DFT results

| formula | symmetry | case | method | remark | result |
|---|---|---|---|---|---|
| La<sub>2</sub>GeS<sub>5</sub> | Pbam | (100) surface, 3.9-Å-thick slab | HSE12 | - | calculated VBM–CBM gap 1.75 eV |
| zirconium orthogermanate (ZrGeO<sub>4</sub>) | C2/c | - | evGW0@r2SCAN | - | calculated maximum gap around the Fermi energy 6.218 eV; calculated energy gap between occupied and unoccupied states 6.218 eV |
| Fe13Ge3 | Pm-3m | Cu substituting for Ge, 1 in 6 | r2SCAN | - | electronic density of states near the Fermi level (within about 0.4 eV) 0.614 states/eV per atom; spin polarization around the Fermi energy -42.42 %; net μ<sub>spin</sub> per cell 67.57 Bohr magnetons; largest atomic spin magnetic moment 2.856 Bohr magnetons |
| PdPt<sub>6</sub>Mg | Fm-3m | - | r2SCAN+SOC | - | electronic density of states near the Fermi level (within about 0.4 eV) 0.941 states/eV per atom |
| Fe6Pt5Ni | Immm | (001) surface, 16.9 Å film | r2SCAN | - | E<sub>surf</sub> 2.22 J/m^2 |
| RuV<sub>2</sub>Ti | F-43m | (110) surface, 8.5-Å-thick slab | r2SCAN | - | E<sub>surf</sub> 2.60 J/m^2 |
| MgRhZn | I4/mmm | (001) surface, 13.6 Å film | r2SCAN | - | E<sub>surf</sub> 0.82 J/m^2 |
| In3Al2P5 | Cm | - | r2SCAN+D4 | - | directional harmonic mean hole mass ⟨1/m<sub>h</sub>*⟩⁻¹ 0.291 m₀ |
| SnV<sub>2</sub> | I4/mmm | - | r2SCAN | - | ΔE<sub>f</sub> -0.09 eV/atom |
| RuLi<sub>2</sub>Br<sub>6</sub> | P-31m | sheet, 2-layer-thick film | HSE06+D3(BJ) | doubtful | calculated VBM–CBM gap 1.36 eV |
| In<sub>7</sub>Pd<sub>2</sub>Ca | I4/mmm | neutral In antisite on the Pd site, simulation box of 30 atoms | HSE06 | - | electronic density of states near the Fermi level (within about 0.4 eV) 0.296 states/eV per atom |
| SrMgPd2 | R-3m | (11-20) surface, 6.8 Å film | r2SCAN+rVV10 | - | electronic density of states near the Fermi level (within about 0.2 eV) 0.480 states/eV per atom |
| Ni<sub>3</sub>Fr<sub>2</sub>S<sub>4</sub> | Fmmm | (110) surface, 7.6-Å-thick slab | HSE06 | - | EA 3.01 eV |
| CuIrS2 | R-3m | (11-20) surface, 14.3 Å film | r2SCAN | - | EA 4.92 eV |
| Pb3S2Se | Cm | neutral S-on-Pb antisite (site 6 of 6), 36-atom cell | DD-r2SCANH | - | calculated maximum gap around the Fermi energy 0.953 eV; calculated energy gap between occupied and unoccupied states 0.953 eV |
| Cu<sub>3</sub>Ni<sub>2</sub>Ba | Cmcm | Mn substitutional on Ni, substitution level 1/8 | PBEsol | - | electronic density of states near the Fermi level (within about 0.4 eV) 0.700 states/eV per atom; spin polarization around the Fermi energy -8.75 %; net μ<sub>spin</sub> per cell 4.562 Bohr magnetons; largest atomic spin magnetic moment 3.404 Bohr magnetons |
| RuS | P4/nmm | - | r2SCAN+D3(BJ) | - | electronic density of states near the Fermi level (within about 0.2 eV) 0.293 states/eV per atom; mean Fermi velocity ⟨v<sub>F</sub>⟩ 5.299 10⁵ m/s |
| Rh<sub>2</sub>YB<sub>2</sub>C | - | (100) film, ~8 Å thick, outermost Rh replaced by Pd | HSE06 | doubtful | vacuum work function 4.06 eV |
| Hg<sub>3</sub>STe<sub>2</sub> | Imm2 | (010) surface, 13.4-Å-thick slab | HSEsol | - | calculated VBM–CBM gap 0.72 eV |
| AlGa<sub>5</sub>As<sub>5</sub>Sb | Pm | neutral O interstitial, 24-atom host supercell, chemical potentials taken from the elemental phases | r2SCAN | - | formation energy E<sub>f</sub> -1.68 eV |
| MoNbHf<sub>4</sub>C<sub>2</sub>N<sub>4</sub> | P1 | - | r2SCAN | - | electronic density of states near the Fermi level (within about 0.4 eV) 0.349 states/eV per atom; mixing enthalpy with respect to Amm2 Hf<sub>4</sub>NbMoN<sub>6</sub> and Amm2 Hf<sub>4</sub>NbMoC<sub>6</sub> -9.375 meV/atom |
| Fe<sub>6</sub>ZrP<sub>4</sub> | P-6m2 | neutral P vacancy (6-fold site), simulation box of 33 atoms | MS0 | doubtful | electronic density of states near the Fermi level (within about 0.4 eV) 0.379 states/eV per atom; spin polarization around the Fermi energy 4.05 %; net μ<sub>spin</sub> per cell 6.628 Bohr magnetons; largest atomic spin magnetic moment 1.347 Bohr magnetons |
| Ni<sub>2</sub>PtFe<sub>6</sub>Mn | P4mm | - | PBEsol | doubtful: it relaxed to a cell whose proportions differ from the given one's by over 8% | C<sub>13</sub> 145.5 GPa; C<sub>33</sub> 274.3 GPa; C<sub>44</sub> 78.79 GPa; largest atomic spin magnetic moment 2.638 Bohr magnetons; Hill-averaged Poisson ratio 0.328 |
| Ag<sub>3</sub>CsSe<sub>2</sub> | C2/m | Mg substitutional on Ag (next to 6 Ag and 3 Se), substitution level 1/18 | HSE06 | - | calculated maximum gap around the Fermi energy 1.026 eV; calculated energy gap between occupied and unoccupied states 0.000 eV |
| Cu<sub>2</sub>PtFe | I-4m2 | (100) surface, 3.7-Å-thick slab | r2SCAN | - | net magnetization 0.95 μB/atom |
| Sn<sub>2</sub>Ti<sub>2</sub>ZrSe<sub>10</sub> | - | neutral Se vacancy (next to 1 Sn and 2 Ti) in a sheet, simulation box of 30 atoms | r2SCAN | - | EA 5.23 eV |
| Mn<sub>2</sub>SSe<sub>2</sub> | R-3m | sheet, layer number N = 1 | HSE06 | - | vacuum work function 5.91 eV |
| CsLiSeO4 | F-43m | (110) surface, 5.8 Å film | r2SCAN | - | E<sub>surf</sub> 0.22 J/m^2 |
| Cd<sub>2</sub>RaP<sub>2</sub> | I4/mmm | (100) surface, 8.5-Å-thick slab | PBEsol | doubtful | vacuum work function 3.60 eV |
| Pb<sub>2</sub>AcNaS<sub>4</sub> | I4/mmm | - | r2SCAN+SOC | - | directional harmonic mean hole mass ⟨1/m<sub>h</sub>*⟩⁻¹ 0.112 m₀ |
| RuPSe | P2<sub>1</sub>/c | (010) surface, 11.8-Å-thick slab | r2SCAN+D3(BJ)-ATM | - | EA 4.74 eV |
| Pt7PdGe3Si5 | Pm | neutral Pt vacancy (next to 4 Ge, 4 Pt and 2 Si), 32-atom cell, from the pure elements | HSE06 | doubtful: it includes the strain energy of another functional's geometry | formation energy E<sub>f</sub> 1.51 eV |